Calculated properties

formula & space group & case & theory & remark & result \\
\hline
HgInS2 & R-3m & - & r2SCAN meta-GGA & - & density 7.29 g/cm³; energy above competing phases 136 meV/atom; cohesive energy 2.62 eV/atom; states at Fermi level 0.24 per eV per atom \\
B2 K2 O5 Zn1 & C2/c, No. 15 & - & r2SCAN meta-GGA & - & mean surface energy of the equilibrium shape 0.37 J/m²; share of the equilibrium shape on its main form of face 63 %; flatness of the equilibrium shape 1.17; elongation of the equilibrium shape 2.18; sphericity of the equilibrium shape 0.80; formation energy of a 5 nm particle -2.234 eV per atom \\
Ba2TaN3 & C2/c & - & r2SCAN meta-GGA & - & formation energy -1.3 eV per atom \\
OsSi$_{2}$P$_{4}$ & Pc, No. 7 & - & SCAN & - & net magnetic moment 0.0 μB per atom \\
lutetium silver telluride LuAgTe$_{2}$ & P$\bar{4}$2$_{1}$m, No. 113 & - & r2SCAN+rVV10 & - & net magnetic moment 0.0 μB per atom \\
silver tantalate(0001) slab & R$\bar{3}$, No. 148 & - & r2SCAN meta-GGA & - & ionization potential 5.6 eV \\
barium tin oxide BaSn$_{2}$O$_{5}$ & P$\bar{1}$, No. 2 & (001) facet & G0W0@r2SCAN, with the vacuum from r2SCAN & - & ionisation energy by G0W0 5.48 eV; electron affinity by G0W0 0.60 eV \\
SrBi12Sc10ZrO36 & P1 & - & r2SCAN meta-GGA & - & formation energy -2.5 eV per atom \\
Mg4ZnO5 & C2/m & Zr on Mg's site & the study of a defect in DD-RSH-CAM (with r2SCAN's lattice and size correction) & - & defect's donor level by DD-RSH-CAM, below the conduction-band bottom 0.64 eV; defect's deepest level by DD-RSH-CAM, from the nearer band edge 1.25 eV \\
platinum indium germanide Pt$_{4}$InGe$_{3}$ & Cmc2$_{1}$, No. 36 & (110) facet, slab: large & the study of adsorption in BEEF-vdW (on RPBE's structures) & - & spread of the adsorption energy of H over BEEF-vdW's ensemble 0.06 eV; spread of the adsorption energy of CO over BEEF-vdW's ensemble 0.15 eV; spread of the adsorption energy of H less that of CO over BEEF-vdW's ensemble 0.14 eV \\
cesium barium tantalum oxide Cs$_{3}$Ba$_{2}$TaO$_{6}$ & C2/m, No. 12 & (001) facet & band alignment in G0W0 (on r2SCAN's bands) & about 1.5 eV more on a face of like energy & ionisation energy by G0W0 at the most stable face 2.89 eV; electron affinity by G0W0 -1.39 eV \\
bismuth magnesium scandium oxide BiMg$_{2}$ScO$_{6}$ & R3, No. 146 & - & r2SCAN meta-GGA & - & formation energy -2.5 eV per atom \\
rhenium technetium carbide Re$_{4}$TcC$_{3}$ & Cmcm, No. 63 & - & r2SCAN meta-GGA & - & net magnetic moment 0.0 μB per atom \\
CsSi$_{25}$As$_{3}$ & P3m1, No. 156 & - & r2SCAN meta-GGA & - & formation energy 0.0 eV per atom \\
AlTaN2 & P63/mmc & - & r2SCANh & - & formation energy -1.4 eV per atom \\
Ac$_{2}$Pd$_{2}$Pb intermetallic & P4/mbm, No. 127 & - & r2SCAN meta-GGA & - & bulk modulus 67 GPa \\
barium arsenate & R$\bar{3}$m, No. 166 & - & r2SCAN meta-GGA & - & net magnetic moment 0.0 μB per atom \\
vanadium molybdenum carbide VMoC & Pna2$_{1}$, No. 33 & dilute solid solution of oxygen & DFT (PBEsol) & - & heat of solution of O on C's site -2.21 eV; heat of solution of O on C's site at saturation 1.31 eV; change of volume by one atom of O on C's site -0.5 Å³ \\
NaSr5GeSe5 & Pm & - & r2SCAN meta-GGA & - & bulk modulus 38 GPa \\
potassium barium telluride K$_{2}$Ba$_{2}$Te$_{3}$ & P2$_{1}$3, No. 198 & - & r2SCAN+rVV10 & - & net magnetic moment 0.0 μB per atom \\
ordered Ba$_{6}$Zn$_{6}$Zr$_{0.5}$Ti$_{0.5}$S$_{14}$ & I4/m, No. 87 & - & DD-r2SCANH with spin-orbit coupling & - & excess of the least direct gap over the band gap by DD-r2SCANH 0.00 eV \\
magnesium orthovanadate & Cmce, No. 64 & - & r2SCAN meta-GGA & - & formation energy -2.8 eV per atom \\
Pt$_{2}$FeAl intermetallic & I4/mmm, No. 139 & - & r2SCAN meta-GGA & - & formation energy -0.7 eV per atom \\
Cu2GeO3 & Cc & - & HSE06 hybrid DFT & - & net magnetic moment 0.0 μB per atom \\